DFT results

crystal & system & theory & remark & lower bound on the orders of magnitude by which uptake is faster on Mo(110) than on AlN at 400 °C & lower bound on the orders of magnitude by which uptake is faster on Mo(110) than on AlN at 550 °C & log10(uptake rate on Mo(110) / uptake rate on AlN) at 400 °C, upper limit & log10(uptake rate on Mo(110) / uptake rate on AlN) at 550 °C, upper limit \\
\hline
bare Mo(110) versus AlN(0001), with NH2 on three in four of the top Al atoms and NH3 on the rest & initial uptake of MoCl5 after the inhibitor 3-hexyne (100 Pa; a full layer wherever it stays), precursor at 10 Pa & transition-state theory on optB88-vdW//r²SCAN+rVV10 (no better than guessing on published processes) & r2SCAN+rVV10 missed its lab check on sticking probabilities; first steps on ideal surfaces, not a film's selectivity; the limits are for a further step that takes 1 s or no time; this approach missed its lab check on selectivity; uptake on AlN may be too low; uptake on Mo(110) is rough & -1.3 & -3.4 & 3.3 & 3.2 \\